HSE06 hybrid DFT gives Cd₁₅MnO₁₆ (Im-3m) a calculated band gap E_g of 0.2 eV. r2SCAN meta-GGA predicts that NaGdPd₆O₈ (Pm-3) has an average volume per atom of 12 Å³/atom. the study of doping limits (r²SCAN, against HSE06's band edges) predicts that Al2CS (I-42d) has a CBM energy minus n-type Fermi-level pinning energy of -0.77 eV and a Fermi-level limit for hole doping, measured upward from the top of the valence band of 1.17 eV. r²SCAN+rVV10 gives IrGa₁₅Bi₈P₈ (C2) an average volume per atom of 25 Å³/atom. r2SCAN meta-GGA gives the (10-10) facet of ordered Hf₀.₂₅Zr₀.₇₅ (P6₃/mmc) a surface energy γ of 1.8 J/m^2. r2SCAN meta-GGA predicts that Sr₂Zn₃ (Immm) has a net magnetization of 0.0 μB per atom. r²SCAN+rVV10 gives FeCo₅ (Cmmm) a D_calc of 8.92 g cm⁻³, a signed distance to the hull of all other phases (positive above) of 59 meV/atom, a cohesive energy E_c of 4.99 eV per atom and a density of states at the Fermi level of 0.58 per eV per atom. r²SCAN, against HSE06's band edges predicts that Ni on Si's site in 3C-SiC (F-43m) has a donor level below the CBM of 1.32 eV, an E_A − E_V of 1.36 eV and a depth of the defect's deepest level from the nearer band edge of 0.91 eV.